## GeBi2Sb2Te7 in P3m1, (0001) biaxial strain, ε = -1%
LDA results
remark: doubtful: the gap is so narrow that the bands may be inverted
directionally averaged hole effective mass (harmonic mean): 0.050 m₀

## cuprite (cuprous oxide)
r2SCAN results
directionally averaged hole effective mass (harmonic mean): 0.439 m₀
expt.: hole mass = 0.56 m_e

## α-SnSe in Pnma, +2.25% uniaxial strain along [010]
LDA (VWN) results
remark: doubtful
directionally averaged hole effective mass (harmonic mean): 0.243 m₀
expt.: unstrained SnSe (orthorhombic, Pnma): hole mass = 0.15 m_e (density-of-states)

## W4Se7Te in P3m1, (0001) biaxial strain, ε = -3%
GFN1-xTB (tight binding) results
directionally averaged hole effective mass (harmonic mean): 0.585 m₀
E_strained − E_unstrained: 22.89 meV/atom
mean in-plane stress σ∥ (positive = tensile): -6.924 GPa